Na5LiC6 in No. 44, (010) surface plane, 18.2 Å film | r²SCAN | electron affinity χ 1.27 eV